{"formula": "RuPtO4", "sg": "Cmmm", "case": "at 2 GPa", "xc": "DFT (r2SCAN)", "average DOS within approximately ±0.2 eV of the Fermi level [states/eV per atom]": 0.580}
{"formula": "At₃CsKRb", "sg": "C2/m, no. 12", "xc": "PET-MAD-S 1.6 (machine-learned potential)", "G_H [GPa]": 2.71, "Young's modulus (Voigt–Reuss–Hill average) [GPa]": 7.25, "highest phonon frequency at q = 0 for the cell used in the calculation [cm^-1]": 103.9, "mixing enthalpy with respect to P3̄m1 CsK₂At₃ and P3̄m1 CsRb₂At₃ [meV per atom]": 1.208, "polycrystalline Poisson's ratio ν (Hill average)": 0.336, "polycrystalline longitudinal sound velocity [km s⁻¹]": 1.593}
{"formula": "AlAu₂Ca", "sg": "P6₃/mmc, no. 194", "xc": "hybrid DFT (HSE06)", "c33 [GPa]": 57.90, "c44 [GPa]": 35.04, "polycrystalline Poisson's ratio ν (Hill average)": 0.257, "polycrystalline longitudinal sound velocity [km s⁻¹]": 3.431, "polycrystalline shear wave velocity [km s⁻¹]": 1.962, "Debye temperature from elastic constants [K]": 235.2}
{"formula": "MgO", "xc": "G0W0+BSE", "n_BSE(589 nm)": 1.772, "measured": "refractive index 1.736 (fcc, at 589 nm)"}
{"formula": "half-Heusler IrSnTa", "xc": "DFT-PBEsol", "orientationally averaged refractive index in the long-wavelength limit": 4.293, "birefringence Δn (n_e − n_o)": 0.000}
{"formula": "Cu₂MnPt", "sg": "I4/mmm, no. 139", "xc": "DFT (LDA)", "magnetization M [μB/atom]": 1.00}
{"formula": "WMo5C6", "sg": "P-6m2", "xc": "SevenNet-l3i5 (machine-learned potential)", "formation energy [eV atom⁻¹]": -0.19}
{"formula": "Cu₂GeHgSSe₂Te", "sg": "P1, no. 1", "xc": "hybrid DFT (HSE06)", "remark": "doubtful", "theoretical lowest direct band-gap energy E_dir [eV]": 0.602}
{"formula": "KRbCa2AsSb", "sg": "P4mm", "xc": "PET-OMAD-S (machine-learned potential)", "cell volume per atom [Å^3/atom]": 36.1}
{"formula": "ordered ScSb₀.₅P₀.₅", "sg": "P6₃/mmc, no. 194", "xc": "rSCAN", "average DOS within approximately ±0.2 eV of the Fermi level [states/eV per atom]": 0.259}
{"formula": "Al₂Ge₂La", "sg": "P3̄m1, no. 164", "xc": "DFT (r2SCAN)", "remark": "without LO-TO splitting", "top zone-centre optical mode [cm^-1]": 291}
{"formula": "Ir₄Mg₃Zr", "sg": "P4/mmm, no. 123", "case": "constrained to the Mg₃TaIr₄ lattice", "xc": "rev-vdW-DF2", "average DOS within approximately ±0.2 eV of the Fermi level [states/eV per atom]": 0.344}
{"formula": "F₂S₂SbSc", "sg": "Pmn2₁, no. 31", "xc": "SCAN+rVV10", "effective mass of electrons [m₀]": 1.23}
{"formula": "AgPd₂Zr", "sg": "P4/mmm, no. 123", "xc": "DFT (r2SCAN)", "remark": "doubtful: it includes the strain energy of another functional's geometry", "formation energy [eV atom⁻¹]": -0.54}
{"formula": "Zr2InC", "sg": "R3m", "xc": "PET-OMAD-S (machine-learned potential)", "cell volume per atom [Å^3/atom]": 17.9}
{"formula": "Ca₂Cl₃F", "sg": "Pmn2₁, no. 31", "xc": "WC", "m_h* (harmonic average over directions) [m₀]": 2.748}
{"formula": "Lu₃O₄S₃Sc", "sg": "Amm2, no. 38", "xc": "rev-vdW-DF2", "remark": "doubtful: it includes the strain energy of another functional's geometry", "formation energy [eV atom⁻¹]": -3.01}
{"formula": "MgTe", "sg": "Fm-3m", "xc": "r2SCAN0", "remark": "doubtful: it includes the strain energy of another functional's geometry", "total energy per atom referenced to the zinc-blende (B3) structure [meV per atom]": 75.03}
{"formula": "MgN₃O₆Rb", "sg": "R3, no. 146", "case": "constrained to the CsMgN₃O₆ lattice", "xc": "PBE0", "theoretical bandgap [eV]": 5.48}
{"formula": "GaOsZr", "sg": "P6̄2m, no. 189", "xc": "DFT (r2SCAN)", "cell volume per atom [Å^3/atom]": 16.5}
{"formula": "Ga₂N", "sg": "R3̄m, no. 166", "xc": "DFT (r2SCAN)", "lowest zone-centre optic mode frequency (negative when imaginary) [cm^-1]": 27.44}
{"formula": "Se₂Si", "sg": "I4̄2d, no. 122", "xc": "DFT (r2SCAN)", "lowest zone-centre optic mode frequency (negative when imaginary) [cm^-1]": 71.56, "lattice thermal conductivity at 300 K, averaged over x, y and z [W m-1 K-1]": 6.796, "κ_L (⊥ c, 300 K) [W m-1 K-1]": 6.307, "c-axis phonon thermal conductivity κ_ph at T = 300 K [W m-1 K-1]": 7.774, "directionally averaged lattice thermal conductivity at 300 K without isotope scattering [W m-1 K-1]": 7.134}
{"formula": "Ca₄GeP", "sg": "P4/mmm, no. 123", "xc": "DFT (LDA)", "cell volume per atom [Å^3/atom]": 26.6}
{"formula": "F₆LiRu", "sg": "R3̄, no. 148", "xc": "DFT-PBEsol", "lowest zone-centre optic mode frequency (negative when imaginary) [cm^-1]": 67.18}
{"formula": "Lu₂MgO₆Si", "sg": "R3̄, no. 148", "xc": "DFT-PBEsol", "c33 [GPa]": 296.8, "c44 [GPa]": 59.02, "polycrystalline Poisson's ratio ν (Hill average)": 0.291, "polycrystalline longitudinal sound velocity [km s⁻¹]": 5.575, "polycrystalline shear wave velocity [km s⁻¹]": 3.028, "Debye temperature from elastic constants [K]": 465.5}
{"formula": "Mn₂OsSi", "sg": "Pmmm, no. 47", "case": "constrained to the Mn₂FeSi lattice", "xc": "DFT-PBEsol", "lowest zone-centre optic mode frequency (negative when imaginary) [cm^-1]": 121.0}
{"formula": "CuRuSi₂Sr₂", "sg": "P4̄m2, no. 115", "xc": "DFT-PBEsol", "bulk modulus B_0 [GPa]": 30}
{"formula": "Al₂GaLu₂N₅", "sg": "R3̄m, no. 166", "case": "-3.6% [11̄00] uniaxial strain, lateral dimensions fixed", "xc": "DFT (r2SCAN)", "static relative permittivity": 33.2}
{"formula": "ordered In₂Se₂.₅S₀.₅", "sg": "Cm, no. 8", "case": "+2.4% uniaxial strain parallel to [010]", "xc": "DFT (LDA)", "cell volume per atom [Å^3/atom]": 24.0}
{"formula": "SZn", "sg": "P3m1, no. 156", "case": "under biaxial strain of +0.8% in the (0001) plane", "xc": "r2SCAN+D3(BJ)", "theoretical lowest direct band-gap energy E_dir [eV]": 2.690, "measured": "unstrained SZn (β, F-43m): band gap 3.6 eV (0 K)"}
{"formula": "As₄S₈Si", "sg": "F4̄3m, no. 216", "xc": "DD-PBE0", "theoretical lowest direct band-gap energy E_dir [eV]": 2.193}
{"formula": "Cd₂Sc", "sg": "P6/mmm, no. 191", "xc": "HSE12s", "Debye temperature from elastic constants [K]": 278.7}